Calculated properties

Calculations on a neutral As-on-Sb antisite (site 1 of 3) in In2Al2AsSb3 [P3m1] (32-atom cell) with DFT (r2SCAN) yield an average nearest-neighbor outward relaxation at the defect site of -0.126 Å and a max. displacement of host atoms of 0.129 Å.
With DFT (r2SCAN), we obtain for Pd_Zn[0] in tetragonal Pd₂AuZn [P4/mmm, #123] (supercell size: 32 atoms) an average nearest-neighbor outward relaxation at the defect site of 0.084 Å and a max. displacement of host atoms of 0.085 Å.
Calculations on Va_S[0] (site 3 of 8) in monoclinic ordered Hg₀.₂₅Zn₀.₇₅S [Pm, #6] (supercell size: 32 atoms) with DFT (r2SCAN) yield an average nearest-neighbor outward relaxation at the defect site of -0.080 Å and a max. displacement of host atoms of 0.682 Å.
With DFT-PBEsol, we obtain for Va_As[0] (site 5 of 7) in orthorhombic In₃GaAl₃As₇ [Imm2, #44] (supercell size: 28 atoms) an average nearest-neighbor outward relaxation at the defect site of -0.187 Å and a max. displacement of host atoms of 0.775 Å.
Calculations on Va_Ag[0] (site 1 of 3) in monoclinic LaAg₅Zn₇ [C2, #5] (supercell size: 26 atoms) with DFT-PBEsol yield an average nearest-neighbor outward relaxation at the defect site of -0.148 Å and a max. displacement of host atoms of 1.517 Å.
Calculations on Va_Ni[0] in cubic Ni₃CuAl₄ [Im3̄m, #229] (supercell size: 32 atoms) with DFT (r2SCAN) yield an average nearest-neighbor outward relaxation at the defect site of -0.035 Å and a max. displacement of host atoms of 0.035 Å.
With DFT (r2SCAN), we obtain for a neutral P vacancy (site 3 of 5) in TaNb3P4 [P1] (32-atom cell) an average nearest-neighbor outward relaxation at the defect site of 0.019 Å and a max. displacement of host atoms of 0.062 Å.
Calculations on Va_Al[0] (site 2 of 2) in tetragonal WRu₄Al₃ [I4/mmm, #139] (supercell size: 32 atoms) with DFT (r2SCAN) yield an average nearest-neighbor outward relaxation at the defect site of -0.036 Å and a max. displacement of host atoms of 0.112 Å.
With DFT (r2SCAN), we obtain for Te_Na[0] in tetragonal Rb₅NaO₂Te [P4/mmm, #123] (supercell size: 36 atoms) an average nearest-neighbor outward relaxation at the defect site of -0.009 Å and a max. displacement of host atoms of 0.124 Å.
Calculations on Va_Ga[0] (site 1 of 2) in monoclinic ordered In₀.₅Ga₀.₅N [Pc, #7] (supercell size: 32 atoms) with DFT (r2SCAN) yield an average nearest-neighbor outward relaxation at the defect site of 0.271 Å and a max. displacement of host atoms of 0.440 Å.
Calculations on Va_Pd[0] in hexagonal Ba₂PdCuP₂ [P6̄m2, #187] (supercell size: 24 atoms) with DFT (r2SCAN) yield an average nearest-neighbor outward relaxation at the defect site of 0.155 Å and a max. displacement of host atoms of 0.155 Å.
With DFT (r2SCAN), we obtain for Ga_Al[0] (8-fold site) in monoclinic Au₃GaAl₂ [P2₁/m, #11] (supercell size: 24 atoms) an average nearest-neighbor outward relaxation at the defect site of 0.020 Å and a max. displacement of host atoms of 0.071 Å.
Calculations on Va_Pd[0] (next to 8 Pd and 4 Te) in tetragonal TaPd₆Te [P4/mmm, #123] (supercell size: 32 atoms) with DFT (r2SCAN) yield an average nearest-neighbor outward relaxation at the defect site of -0.003 Å and a max. displacement of host atoms of 0.015 Å.
Calculations on Va_O[0] (next to 6 Zn) in monoclinic MgZn₅O₆ [C2/m, #12] (supercell size: 36 atoms) with hybrid DFT (HSE06) yield an average nearest-neighbor outward relaxation at the defect site of -0.066 Å and a max. displacement of host atoms of 0.071 Å.
Calculations on Bi_Ag[0] in rhombohedral PtAgBi₆ [R3̄, #148] (supercell size: 32 atoms) with DFT (r2SCAN) yield an average nearest-neighbor outward relaxation at the defect site of 0.229 Å and a max. displacement of host atoms of 0.272 Å.
Calculations on Va_Pd[0] (next to 3 Ag and 9 Pd) in rhombohedral Pd₄Ag [R3̄m, #166] (supercell size: 35 atoms) with DFT (r2SCAN) yield an average nearest-neighbor outward relaxation at the defect site of -0.036 Å and a max. displacement of host atoms of 0.057 Å.
Calculations on Va_Ag[0] (site 2 of 2) in tetragonal RhPd₁₂Ag₃ [P4/mmm, #123] (supercell size: 32 atoms) with DFT (r2SCAN) yield an average nearest-neighbor outward relaxation at the defect site of -0.050 Å and a max. displacement of host atoms of 0.085 Å.
With DFT (r2SCAN), we obtain for Va_Li[0] in half-Heusler lithium magnesium nitride (supercell size: 48 atoms) an average nearest-neighbor outward relaxation at the defect site of 0.119 Å and a max. displacement of host atoms of 0.132 Å.
Calculations on Va_Ag[0] (site 2 of 3) in orthorhombic Ag₅Al [Pmmn, #59] (supercell size: 24 atoms) with DFT (r2SCAN) yield an average nearest-neighbor outward relaxation at the defect site of -0.040 Å and a max. displacement of host atoms of 0.114 Å.
Calculations on Va_S[0] (next to 4 Ni) in rhombohedral Ni₆AgS₈ [R3̄, #148] (supercell size: 30 atoms) with DFT (r2SCAN) yield an average nearest-neighbor outward relaxation at the defect site of 0.078 Å and a max. displacement of host atoms of 2.506 Å.
With DFT (r2SCAN), we obtain for a neutral Nb vacancy in NbNiSn [F-43m] (24-atom cell) an average nearest-neighbor outward relaxation at the defect site of 0.121 Å and a max. displacement of host atoms of 0.122 Å.
With DFT (r2SCAN), we obtain for a neutral Sb-on-Pd antisite (site 3 of 3) in La2Pd4Sb3As [P-4m2] (30-atom cell) an average nearest-neighbor outward relaxation at the defect site of 0.250 Å and a max. displacement of host atoms of 0.665 Å.
With DFT (r2SCAN), we obtain for Va_N[0] (site 1 of 6) in monoclinic ScIn₂Ga₃N₆ [Cm, #8] (supercell size: 36 atoms) an average nearest-neighbor outward relaxation at the defect site of -0.016 Å and a max. displacement of host atoms of 0.255 Å.
Calculations on a neutral Ba vacancy (6-fold site) in Ba2GeO4 [P21/m] (28-atom cell) with hybrid DFT (HSE06) yield an average nearest-neighbor outward relaxation at the defect site of 0.002 Å and a max. displacement of host atoms of 1.248 Å.